Simulation summary

crystal; system; method; remark; thermochemical threshold energy at 0 K [eV]
the gas-phase dissociative electron attachment e⁻ + Fe(NO) → Fe⁻ + NO; -; CCSD(T)//ωB97X-D3(BJ); "not checked against measurements; a ground state's spin is unsure"; 0.91
the gas-phase dissociative ionization e⁻ + n-C3F7 → CF3CF2CF + F⁺ + 2 e⁻; parent molecule: heptafluoropropyl radical; B2GP-PLYP-D3(BJ)//ωB97X-D3(BJ); not checked against measurements; 22.19
gas-phase dissociative ionization e⁻ + RuMeCl3 → RuCl3⁺ + CH3 + 2 e⁻; -; r2SCAN-D4//ωB97X-D3(BJ); "not checked against measurements; a ground state's spin is unsure"; 11.18
gas-phase dissociative electron attachment e⁻ + ScCl3(OMe2) → ScCl2(OMe2) + Cl⁻; -; ωB97M-V//ωB97X-D3(BJ); not checked against measurements; 1.57